DFT results

LAK with a full core hole on r²SCAN geometries run on amorphous In-Ga mixed oxide with a molar In-to-Ga ratio of 3:1, O atom (of those within 4 Å) whose 1s level changes most at an O vacancy (charge +2) (remark: such values missed their lab check; a learned potential made the glass; some sites aren't minima in HSE06; some sites include a lasting rearrangement of the glass) finished: dispersion (1 s.d.) of oxygen K-edge X-ray absorption centroids across 35 sites = 0.30 eV, site-averaged O K-edge NEXAFS centroid for the 7 atoms with a first coordination shell of 2 In and 1 Ga (528–548 eV window, 1 eV broadening, calibrated to the experimental peak position of ZnO) = 538.48 eV, site-averaged O K-edge NEXAFS centroid for the 6 atoms with a first coordination shell of 2 In and 2 Ga (528–548 eV window, 1 eV broadening, calibrated to the experimental peak position of ZnO) = 538.46 eV, mean O K-edge centroid energy for O bonded to 3 In (6 sites, 528–548 eV window, 1 eV broadening, calibrated against the experimental ZnO peak) = 538.27 eV, site-averaged O K-edge NEXAFS centroid for the 6 atoms with a first coordination shell of 3 In and 1 Ga (528–548 eV window, 1 eV broadening, calibrated to the experimental peak position of ZnO) = 538.23 eV, mean O K-edge centroid energy for O bonded to 4 In (8 sites, 528–548 eV window, 1 eV broadening, calibrated against the experimental ZnO peak) = 538.04 eV